Computed values

At the HSE06 level, Co3B7O13Br in F222 shows a theoretical bandgap of 4.83 eV.